WCr (P4/nmm), (001) surface, 18.0 Å film | BLYP | work function: 3.3 eV
orthorhombic calcium metagermanate perovskite, (100) facet, 5.3 Å film | r²SCAN | ionization potential: 5.5 eV
Fr₂GeP₂ (Ibam, no. 72), neutral native Ge interstitial (Geᵢ), 30-atom cell | HSE | maximum host-atom displacement Δr_max: 1.131 Å
Y₄CNS₂ (P-3m1, no. 164), neutral vacant N site (Va_N), 32-atom cell, from the pure elements | r²SCAN | formation enthalpy: 4.7 eV
LaPdP (P6₃/mmc, no. 194), Zn dopant on a Pd site (Zn_Pd), 1 in 8 | GGA-PBEsol (remark: doubtful) | DOS within ~0.4 eV of EF: 0.530 states/eV per atom
CdZn₅O₆ (P31m, no. 157), neutral Cd-on-Zn antisite defect (Cd_Zn) (site 2 of 2), 36-atom cell | vdW-DF-cx | theoretical maximum bandgap in the neighbourhood of the Fermi energy: 0.500 eV | theoretical energy gap between occupied and unoccupied states: 0.500 eV
LaMn₆Sn₄Ge₂ (P6/mmm, no. 191) | r²SCAN (remark: doubtful) | average volume per atom: 19 Å^3/atom
Pd₃AgCu₂ (P-3m1, no. 164) | EAM (force field) | K0: 155 GPa